We ran MN15-L on MgAl2ZrO6 (P-3m1) and found that its theoretical band gap is 2.20 eV.